Calculated properties

crystal	system	functional	remark	result
O at an interstitial site in amorphous In-Ga-Zn oxide (In:Ga:Zn = 1:1:2 at. ratio)	site whose relaxed q = 0 state is a peroxy group, bonds in Å: first O to Zn 2.01 and In 2.17, second O to Zn 1.97 and In 2.29	DD-PBE0	a learned potential made the glass; not checked against measurements, and a related check on crystals missed; a single hole may be bound too weakly; one site in one model; includes a lasting rearrangement of the glass	correlation energy U including structural relaxation -0.69 eV
polar orthorhombic (Pca21) ZrO2 with Ba on 3.12% of the cation sites and compensating vacancies on 1.56% of the O sites	(111) film at -1% biaxial strain, one quasi-random Zr31BaO63 cell, single domain, axis 1 the long one and 3 along the polarization as counted from fluorite	r2SCAN+rVV10	-	frozen-ion piezoelectric constant e33 0.61 C m⁻²; internal-strain contribution to the piezoelectric constant e33 -2.54 C m⁻²; clamped-ion C33 416 GPa
O interstitial in amorphous Ga-Zn-O (Ga:Zn = 1:2)	at a site where it rests at charge 0 as a peroxide ion, with O bonded to Zn at 1.97 Å, Zn at 2.04 Å, Zn at 2.20 Å, and O bonded to Zn at 2.01 Å, Ga at 2.20 Å, Zn at 2.50 Å	DFT (r2SCAN)	a learned potential made the glass; not checked against measurements, and a related check on crystals missed; a single hole may be bound too weakly; one site in one model; includes a lasting rearrangement of the glass	correlation energy U including structural relaxation -0.25 eV
HF adsorbed on Si(100)-(2×1), with one Cl on each dimer atom	coverage 0.85 per nm², intact	RPBE-D3//r2SCAN+rVV10	not checked against measurements	Ead (negative values indicate attraction to the surface) -0.07 eV
bare Ru(0001) surface	reaction Ru(dmbd)(CO)3 → Ru(dmbd)(CO)2* + CO* (Ru(dmbd)(CO)3 = tricarbonyl(2,3-dimethylbutadiene)ruthenium) at a full inhibitor layer of bis(dimethylamino)dimethylsilane (bound by SiMe2(NMe2)2 → SiC6H17N2* + ½ H2; 1.9 per nm²), surface cell area 1.57 nm²	r2SCAN+rVV10	not checked against measurements; the inhibitors move aside, over an unknown barrier	ΔE_rxn (separated reactants → adsorbed products) -2.58 eV
pristine monoclinic HfO2(-111)	one impact of a neutral 50 eV Ne atom, incident along the normal, aimed at a point 0.1 Å from the highest Hf atom, on a line that passes 1.69 Å from O at the top and 0.10 Å from Hf 0.9 Å below the top, slab at 0 K	r2SCAN molecular dynamics	the pseudopotentials make the closest collision's repulsion too high; one trajectory, not a mean	kinetic energy of the remaining atoms at the end of the simulation (152 fs) 5.85 eV; potential energy change at the end of the simulation (152 fs) 11.69 eV; E_diss (damping into the surrounding solid, end of the 152 fs run) 0.62 eV
bare (0001) surface of α-Al2O3	surface Al atom (bonded to 5 O; 0.7 Å below the adsorbate-free surface's top heavy atom) beside reacted InMe3 (split into CH3In (on O) and 2 × CH3 (on Al)), at a coverage of 0.73/nm²	r2SCAN on r2SCAN+rVV10 geometries	other products may be lower	net Bader charge of the aluminum atom in the ground state 2.48 e; Bader charge of Al with the core hole (hole charge included) 2.91 e
H-WSTe/WSe2 heterobilayer with AbA CaC stacking (top layer S-W-Te from the bottom up)	site order bottom to top, uppercase = anion, coherently strained layers	HSE06-D3(BJ) on r2SCAN+rVV10 geometries	not checked against measurements	electrostatic potential difference (vacuum above minus vacuum below) 1530.0 mV